Computed values

WSnS4 [Imma]
functional: r2SCAN meta-GGA
electronic density of states near the Fermi level (within about 0.4 eV): 0.357 states/eV per atom

beta-Co, nonmagnetic calculation
functional: WC
electronic density of states near the Fermi level (within about 0.4 eV): 2.107 states/eV per atom

ZrMoSi4 [Cmme]
functional: LAK
electronic density of states near the Fermi level (within about 0.4 eV): 0.236 states/eV per atom

ordered HfS0.25Se1.5Te0.25 [P3m1], +3% [1-100] uniaxial strain
functional: PBE+D3(BJ)
electronic density of states near the Fermi level (within about 0.4 eV): 0.127 states/eV per atom
energy relative to the unstrained structure: 6.445 meV atom⁻¹
uniaxial normal stress (compression negative): 2.917 GPa